Simulation summary

rev-vdW-DF2 gives the band of the O-H stretch of OH bonded to Si (one mode per cell) at the reacting site after the step O-Ru(C5H5)* + H2O → O-Ru(OH)* + CpH (earlier: RuCp2 binds at O-H and loses Cp as CpH) on alpha-cristobalite SiO2 (101) surface carrying 4.9 × 10¹⁴ single silanols/cm² (in-plane cell area of 1.6 nm²) (remark: such values missed their lab check in r2SCAN+rVV10; the product may have lower forms) a wave number (harmonic) of 3675 cm⁻¹.